First-principles data

tetragonal BaSm2PtO5 (P4/mbm), samarium vacancy, in the growth that favours it most; r²SCAN with HSE06 band edges (remark: further charges may be stable); energy of defect formation with the Fermi level at the gap centre: -0.55 eV
monoclinic InAl7N8 (Cm), silicon incorporated on the aluminum sublattice, site 4b at 0.25 0.25 0.5, in equilibrium with the phases into which the crystal would decompose; r²SCAN with HSE06 band edges; charge-state +1 formation energy (EF at the VB maximum): -2.28 eV; charge-state 0 formation energy (EF at the VB maximum): 2.19 eV
Sc2Se3 (Fddd), Co on Sc's site, site 16g at 0.12 0.12 0.04, in the growth that favours it most; r²SCAN with HSE06 band edges; energy of defect formation with the Fermi level at the gap centre: 0.89 eV
wurtzite BeO (P63mc), boron incorporated on the beryllium sublattice; HSE06; metastable (+1/0) thermodynamic transition level above the valence band edge: 8.10 eV; metastable (+1/0) thermodynamic transition level below the conduction band edge: 1.48 eV; metastable (0/-1) thermodynamic transition level above the valence band edge: 6.73 eV; metastable (0/-1) thermodynamic transition level below the conduction band edge: 2.84 eV; metastable (-1/-2) thermodynamic transition level above the valence band edge: 8.83 eV; metastable (-1/-2) thermodynamic transition level below the conduction band edge: 0.75 eV